First-principles data

| crystal | space group | functional | remark | net magnetization [Bohr magnetons per atom] |
|---|---|---|---|---|
| LuMgPtIn | F-43m | r2SCAN meta-GGA | - | 0.00 |
| DyRhBe | P63/mmc, No. 194 | DFT (PBE) | 4f moments left out | 0.00 |
| Hf2PbB | P63/mmc, No. 194 | r2SCAN meta-GGA | - | 0.00 |
| RbBaAuO2 | Cmmm, No. 65 | r2SCAN meta-GGA | - | 0.00 |
| MgPtTe | F-43m | r2SCAN+rVV10 | - | 0.00 |
| Na2Bi | P-62c, No. 190 | r2SCAN meta-GGA | - | 0.00 |
| Ra2VO3F3 | Cm | r2SCAN meta-GGA | - | 0.00 |
| Hf2(CN2)N2 | Immm | r2SCAN+rVV10 | - | 0.00 |
| Co2Cr3MoS8 | R-3m, No. 166 | r2SCAN meta-GGA | - | 0.43 |
| CaLaH5 | R3m | r2SCANh | - | 0.00 |
| EuRh4SbAs2 | P4/mmm, No. 123 | r2SCAN meta-GGA | - | 0.00 |
| Cu3VSe4 | P-43m, No. 215 | DFT (PBE) | - | 0.00 |